{"compound": "4H-silicon carbide", "system": "gold-on-silicon substitution, 4H polytype, charge 0, spin 3/2, on the hexagonal site of Si, about C3v symmetry, nucleus: Si with 4 C at 1.86 to 1.88 Å, 3.11 Å from the atom with the most spin, mean of 3 alike", "method": "HSE06", "remark": "the isotropic part lacks core polarization", "²⁹Si A-tensor principal component of least magnitude [MHz]": 2.72, "²⁹Si principal hyperfine coupling constant (intermediate in magnitude) [MHz]": 3.43, "largest-magnitude principal value of the ²⁹Si hyperfine tensor [MHz]": 3.56}